{"formula": "orthorhombic PtFeNb2Ta2", "sg": "Cmme", "case": "1/1 superlattice", "xc": "TASK", "DOS within ~0.4 eV of EF [states/eV per atom]": 0.850}
{"formula": "ScGa2", "sg": "P6/mmm", "xc": "DFT-PBEsol", "DOS within ~0.4 eV of EF [states/eV per atom]": 0.391}
{"formula": "orthorhombic Zn2CuLaGe", "sg": "Imm2", "xc": "DFT-PBEsol", "DOS within ~0.4 eV of EF [states/eV per atom]": 0.382}
{"formula": "orthorhombic Pt2FeCr", "sg": "Pmm2", "xc": "DFT-r2SCAN", "remark": "not the ground state", "DOS within ~0.4 eV of EF [states/eV per atom]": 0.771, "spin polarization near EF [%]": 6.96, "maximum spin magnetic moment on a single atom [Bohr magnetons]": 3.435}
{"formula": "tetragonal AgAu4Ta", "sg": "P4/mmm", "xc": "DFT-PBEsol", "DOS within ~0.4 eV of EF [states/eV per atom]": 0.430}
{"formula": "trigonal NbSeS", "sg": "P3m1", "case": "3/3 superlattice", "xc": "rev-vdW-DF2", "DOS within ~0.4 eV of EF [states/eV per atom]": 0.538}
{"formula": "orthorhombic WNbC2", "sg": "Pmm2", "case": "1/1 superlattice", "xc": "DFT (LDA)", "DOS within ~0.4 eV of EF [states/eV per atom]": 0.570}
{"formula": "monoclinic Ir5Pd5Ta2", "sg": "P2/m", "case": "1/1 superlattice", "xc": "OFR2", "DOS within ~0.4 eV of EF [states/eV per atom]": 0.826}
{"formula": "tetragonal AuCuLaGe2", "sg": "I-4m2", "xc": "DFT-r2SCAN", "DOS within ~0.4 eV of EF [states/eV per atom]": 0.258}
{"formula": "HfTiInAl", "sg": "P4mm", "xc": "DFT-PBEsol", "DOS within ~0.4 eV of EF [states/eV per atom]": 0.768}
{"formula": "orthorhombic Rh3Ir3Hf4", "sg": "Cmme", "case": "2/2 superlattice", "xc": "DFT-PBEsol", "DOS within ~0.4 eV of EF [states/eV per atom]": 0.675}
{"formula": "Zr4RhFe", "sg": "I422", "xc": "DFT-HSE06", "DOS within ~0.4 eV of EF [states/eV per atom]": 0.658}